r²SCAN molecular dynamics gives one impact of a neutral 25 eV Ar atom on α-quartz SiO2(0001) with 9.7 geminal silanols per nm², after 9.7 exchanges per nm² of OH for Cl (incident along the normal, aimed at a point 0.1 Å from the highest Si atom, on a line that passes 1.31 Å from Cl 1.5 Å above the top and 0.10 Å from Si at the top, slab at 0 K) (remark: one trajectory, not a mean) a max. recoil energy (target Cl atoms) of 7.98 eV.